{"compound": "initially bare Cu(110), after adsorbing 16.7 N per nm²", "system": "reaction N(g) → N(surface), 0.72 nm² cell", "method": "r²SCAN+rVV10", "remark": "this method missed its lab check; a rebuilt layer, which a real surface needn't reach; the slab may be too thin", "mean energy of reaction for building up this coverage from zero [eV]": -4.05}
{"compound": "initially clean w-ZnO(10-10) after exchanging 6.0 O per nm² for 2 F each", "system": "reaction O(surface) + F2(g) → 2 F(surface) + 1/2 O2(g), surface unit cell of 1.34 nm²", "method": "HSE06//r²SCAN+rVV10", "remark": "not checked against measurements", "mean energy of reaction for building up this coverage from zero [eV]": -4.89}
{"compound": "NiAl(110) slab, initially bare, with Br surface coverage of 17.3 atoms per square nanometre", "system": "reaction Br(g) → Br(surface), surface unit cell of 0.92 nm²", "method": "rev-vdW-DF2//r²SCAN+rVV10", "remark": "r2SCAN+rVV10 missed its lab check; a rebuilt layer, which a real surface needn't reach", "mean energy of reaction for building up this coverage from zero [eV]": -2.52}
{"compound": "InP(110) slab, initially bare, with Cl surface coverage of 12.2 atoms per square nanometre", "system": "reaction HCl(g) → Cl(surface) + 1/2 H2(g), surface unit cell of 1.47 nm²", "method": "rev-vdW-DF2//r²SCAN+rVV10", "remark": "r2SCAN+rVV10 missed its lab check on metals; a rebuilt layer, which a real surface needn't reach", "mean energy of reaction for building up this coverage from zero [eV]": -0.72}
{"compound": "initially unpassivated, dimerized diamond (100) in the symmetric (2×1) structure, after adsorbing 23.7 fluorine atoms per nm²", "system": "reaction 1/2 F2(g) → F(surface), surface unit cell of 1.01 nm²", "method": "rev-vdW-DF2//r²SCAN+rVV10", "remark": "r2SCAN+rVV10 missed its lab check on metals; a rebuilt layer, which a real surface needn't reach; r2SCAN+rVV10's magnetism here may be an artefact", "mean energy of reaction for building up this coverage from zero [eV]": -2.92, "mean ΔE_rxn from 19.8 nm⁻² up to this coverage [eV]": -2.79}
{"compound": "initially clean Pd(110) after adsorption of 18.7 Cl atoms per nm²", "system": "reaction HCl(g) → Cl(surface) + 1/2 H2(g), surface unit cell of 0.86 nm²", "method": "rev-vdW-DF2//r²SCAN+rVV10", "remark": "r2SCAN+rVV10 missed its lab check; a rebuilt layer, which a real surface needn't reach; its electronic state is in doubt; r2SCAN+rVV10's magnetism here may be an artefact", "mean energy of reaction for building up this coverage from zero [eV]": -0.31}
{"compound": "Si(110) with a full top-site H termination (one H per top Si atom) after adsorbing 1.6 HF per nm²", "system": "reaction HF(g) → HF(surface, split or whole), surface unit cell of 1.25 nm²", "method": "r²SCAN+rVV10", "remark": "this method missed its lab check on metals; a rebuilt layer, which a real surface needn't reach", "mean energy of reaction for building up this coverage from zero [eV]": -1.00, "mean ΔE_rxn from 0.8 nm⁻² up to this coverage [eV]": -1.28}
{"compound": "AlN(10-10), with one OH on each top Al and one H on each top N, after replacing 2.2 OH per nm² by Cl", "system": "reaction OH(surface) + 1/2 Cl2(g) → Cl(surface) + 1/2 O2(g) + 1/2 H2(g), 0.93 nm² cell", "method": "rev-vdW-DF2//r²SCAN+rVV10", "remark": "not checked against measurements; the starting surface has a lower form", "mean energy of reaction for building up this coverage from zero [eV]": 1.42}
{"compound": "initially bare TiN(100), after adsorbing 8.4 F per nm²", "system": "reaction 1/2 F2(g) → F(surface), 0.71 nm² cell", "method": "r²SCAN+rVV10", "remark": "not checked against measurements", "mean energy of reaction for building up this coverage from zero [eV]": -4.39, "mean ΔE_rxn from 5.6 nm⁻² up to this coverage [eV]": -4.09}
{"compound": "initially clean, siloxane-terminated α-quartz SiO2(0001) surface after adsorption of 1.4 HF molecules per nm²", "system": "reaction HF(g) → HF(surface, split or whole), surface unit cell of 1.44 nm²", "method": "HSE06//r²SCAN+rVV10", "remark": "not checked against measurements; a rebuilt layer, which a real surface needn't reach", "mean energy of reaction for building up this coverage from zero [eV]": -1.24, "mean ΔE_rxn from 0.7 nm⁻² up to this coverage [eV]": -1.23}
{"compound": "reconstructed, initially clean β-Ga2O3(010) slab with 2 Br substituted for each of 2.9 O atoms per nm²", "system": "reaction O(surface) + 2 HBr(g) → 2 Br(surface) + H2O(g), surface unit cell of 1.37 nm²", "method": "HSE06//r²SCAN+rVV10", "remark": "not checked against measurements; a rebuilt layer, which a real surface needn't reach", "mean energy of reaction for building up this coverage from zero [eV]": -2.35, "mean ΔE_rxn from 0.7 nm⁻² up to this coverage [eV]": -2.10}
{"compound": "initially clean Mo(110) after adsorption of 1.2 Br atoms per nm²", "system": "reaction Br(g) → Br(surface), surface unit cell of 0.84 nm²", "method": "rev-vdW-DF2//r²SCAN+rVV10", "remark": "r2SCAN+rVV10 missed its lab check", "mean energy of reaction for building up this coverage from zero [eV]": -4.06}
{"compound": "initially bare monoclinic HfO2(-111), after replacing 6.9 O per nm² by 2 Br each", "system": "reaction O(surface) + Br2(g) → 2 Br(surface) + 1/2 O2(g), 1.31 nm² cell", "method": "RPBE//r²SCAN+rVV10", "remark": "not checked against measurements; a rebuilt layer, which a real surface needn't reach", "mean energy of reaction for building up this coverage from zero [eV]": 1.40}
{"compound": "hydroxylated α-Al2O3(0001), with 15.3 bridging OH per nm², after replacing 15.3 OH per nm² by F", "system": "reaction OH(surface) + 1/2 F2(g) → F(surface) + 1/2 O2(g) + 1/2 H2(g), 1.37 nm² cell", "method": "RPBE//r²SCAN+rVV10", "remark": "not checked against measurements", "mean energy of reaction for building up this coverage from zero [eV]": -0.91}
{"compound": "initially bare cubic TaN(100), after adsorbing 15.6 Cl per nm²", "system": "reaction Cl(g) → Cl(surface), 0.77 nm² cell", "method": "r²SCAN+rVV10", "remark": "not checked against measurements; a rebuilt layer, which a real surface needn't reach; r2SCAN+rVV10's magnetism here may be an artefact; the slab may be too thin; the starting surface has a lower form", "mean energy of reaction for building up this coverage from zero [eV]": -3.72}
{"compound": "initially clean Al(110) after adsorption of 8.9 N atoms per nm²", "system": "reaction N(g) → N(surface), surface unit cell of 0.90 nm²", "method": "r²SCAN+rVV10", "remark": "this method missed its lab check; a rebuilt layer, which a real surface needn't reach", "mean energy of reaction for building up this coverage from zero [eV]": -6.80}